Simulation summary

* CSi (P63mc), C vacancy at the C-core 90° Shockley partial in the basal plane, 4H polytype, Burgers vector 1/3⟨1-100⟩, line along ⟨11-20⟩, glide plane (0001), core structure: glide set, with the double-period reconstruction, one defect per 12.3 Å of line: DFT-r2SCAN (remark: this method missed its lab check in Si) binding energy to the dislocation (positive if they attract, Fermi level at mid-gap, charge 0 at the core and +2 in the bulk) 3.63 eV, binding energy to the dislocation (positive if they attract, charge +2) 1.52 eV, binding energy to the dislocation (positive if they attract, charge +1) 2.60 eV, binding energy to the dislocation (positive if they attract, charge 0) 3.69 eV, binding energy to the dislocation (positive if they attract, charge -1) 3.78 eV, binding energy to the dislocation (positive if they attract, charge -2) 4.16 eV
* Sc-doped wurtzite AlN with Sc on 25% of cation sites, (0001) film, +3% biaxial strain, one Al36Sc12N48 SQS: r²SCAN+rVV10 mean Bader charge of Al 2.49 e, mean Bader charge of Sc 1.90 e, mean Bader charge of N -2.34 e
* low-density a-InGaZnO4 (ρ = 4.75 g/cm³), Ga atom (bonded to 4 O at 1.80 to 1.91 Å), defect-free, melt-quenched sample 2: LAK on r²SCAN geometries (remark: such values missed their lab check; a learned potential made the glass) quadrupole coupling C_Q of ⁷¹Ga -19.9 MHz
* the reaction MoO2F2* → MoOF2* + O* on Mo(110) precovered with 10.7 H per nm², 1.12 nm² cell: r²SCAN+rVV10//rev-vdW-DF2 (remark: the same calculation in rev-vdW-DF2 missed its lab check on clean surfaces' barriers; only an estimate, as no saddle converged) activation barrier from the adsorbed reactant 0.41 eV, energy of the transition state relative to the gas-phase reactant -3.62 eV
* a-InGaZnO (In:Ga:Zn = 3:1:2), O atom (bonded to 3 In and 1 Ga at 2.10 to 2.36 Å), defect-free, melt-quenched sample 4: r²SCAN with semicore states (remark: such values missed their lab check; a learned potential made the glass) quadrupole coupling C_Q of ¹⁷O -3.30 MHz
* M-phase (P21/c) ZrO2 (001) film with 6 layers of metal ions and vacuum on both sides, 1 added O (peroxo) per side per 27 Å² cell: r²SCAN+rVV10 (remark: not checked against measurements; the k-mesh can miss a band edge) ionisation energy (mean of both faces) 7.00 eV, electron affinity (mean of both faces) 3.20 eV, calculated band gap (counting any surface states) 3.8 eV
* amorphous In-Ga-Zn oxide (In:Ga:Zn = 4:2:3), O atom (bonded to 1 In and 2 Ga; 3.14 Å from the defect) at interstitial H (charge -1; as a hydroxyl; nearest metals Ga at 2.3 Å, Zn at 2.5 Å, Zn at 2.5 Å, Zn at 2.5 Å and Ga at 2.6 Å): DFT-r2SCAN (remark: not checked against measurements; a learned potential made the glass; it may ionize in a larger cell; metals trap two of the electrons, and in HSE06 such forms are almost never as stable as charge +1; without the cell's charged background, about 0.2 eV higher per unit of positive charge; with the core hole its sign may differ) initial-state O 1s binding-energy shift (relative to its element's mean in the defect-free film) 0.05 eV, initial-state O 1s binding-energy shift (relative to the same atom without the defect) -0.05 eV
* adlayer of CH on the Al termination of Al3Ti(110), cell cross-section 1.4 nm^2: r²SCAN+rVV10//rev-vdW-DF2 (remark: not checked against measurements; the surface itself rearranges; at best metastable in rev-vdW-DF2; may be far too high, as forms that rebuild the surface were set aside) mean formation energy per adsorbate (9.3 per nm², against CH4(g) and H2(g)) 1.66 eV
* amorphous In-Ga-Zn oxide (In:Ga:Zn = 2:1:2), O atom (bonded to 2 In and 2 Zn; 3.11 Å from the defect) at interstitial H (charge -1; as a hydroxyl; nearest metals Zn at 2.4 Å, Zn at 2.4 Å, Zn at 2.6 Å, In at 2.9 Å and In at 3.0 Å): HSE06 on r²SCAN geometries (remark: such values missed their lab check; a learned potential made the glass; it may ionize in a larger cell; metals trap two of the electrons, and in HSE06 such forms are almost never as stable as charge +1; includes a lasting rearrangement of the glass; the sign means little, as η is near 1) quadrupole coupling C_Q of ¹⁷O 3.31 MHz
* aqueous cleavage of the Si-O bond of Si(OH)3-OB(OH)3⁻ (a cluster model of borosilicate glass) by HF with H3O⁺, with 3 extra water molecules treated explicitly, 1 mol L⁻¹ preassembled etchant, via an associative pathway: LC-ωPBE-D3(BJ)/SMD//B3LYP-D4 (remark: this method missed its lab check; in ωB97M-V/SMD it lies below a neighboring minimum, so is no barrier from that side) Gibbs energy of the second transition state relative to the separated reactants (H transfer, 25 °C) 0.3 kJ/mol, Gibbs energy of the fourth transition state relative to the separated reactants (H transfer, 25 °C) -2.3 kJ/mol
* hydrogenated amorphous silicon nitride (SiN:H) with 20% H (modelled as Si44N62H26), one CO molecule, at one cell's lowest site, centred 2.91 Å from the nearest atom of the undisturbed glass, closest contact C to H 2.39 Å: r²SCAN+rVV10 (remark: not checked against measurements; the glass is a bond-switching model; for the intact gas, which may also react with the glass) solution energy (from the free gas, negative if bound) -0.41 eV, zero-point correction to the solution energy 0.02 eV
* amorphous WO3 with 4.1 OH per nm² (a model of tungsten's native oxide), reaction O-H* + HfCp(NMe2)3 → O-Hf(C5H5)(NMe2)2* + HNMe2 (HfCp(NMe2)3 = (cyclopentadienyl)tris(dimethylamido)hafnium), 1.46 nm² cell: r²SCAN+rVV10 (remark: one patch of a glass that a learned potential made) length of the new Hf-O bond in the product 2.06 Å
* a-HfO2 with a surface OH coverage of 6.7 per nm², reaction O-H* + Hf(NMe2)4 → O-Hf(NMe2)3* + HNMe2 (Hf(NMe2)4 = tetrakis(dimethylamido)hafnium) at a full inhibitor layer of methoxytrimethylsilane (bound by SiMe3(OMe) + H* → SiC3H9* + CH4O; 2.5 per nm²), simulation cell cross-section 1.19 nm²: optB88-vdW//r²SCAN+rVV10 (remark: not checked against measurements; a surface atom is drawn up, over an unknown barrier; one patch of a glass that a learned potential made; the top may be a constrained point on the way into the layer) transition-state energy (relative to the separated reactants) 0.39 eV, activation barrier (from the adsorbed state) 1.56 eV, shift of the transition-state energy by the inhibitor (inhibited less uninhibited surface, each at its best site) 2.40 eV
* gas-phase reaction GaHCl2 → GaCl2 + H: PBE0-D3(BJ) (remark: not checked against measurements) bond dissociation enthalpy at 298 K 310.5 kJ/mol, reaction entropy at 298 K and 1 bar 117 J/(mol K)
* H–Si(100)(2×1) with one Si–H bond per dimer atom, C atom (in C5H9O2; bonded to H and 2 C) of reacted acetylacetone (enol) (turned into C5H9O2 (with H from the slab, on Si)), at a coverage of 0.85/nm²: HSE06 ΔSCF on r²SCAN+rVV10 geometries (remark: other products may be lower) core-level C 1s binding energy (from the vacuum level of the adsorbate-free surface, calibrated to one measured line) 288.36 eV
* NiSi(010) (Pnma, b < a and b < c) with 3.5 H atoms per nm² adsorbed on the clean surface, reaction H(g) → H(surface), 1.13 nm^2 surface supercell: RPBE//r²SCAN+rVV10 (remark: not checked against measurements; the starting surface has a lower form) mean reaction energy (from zero up to this coverage) -2.73 eV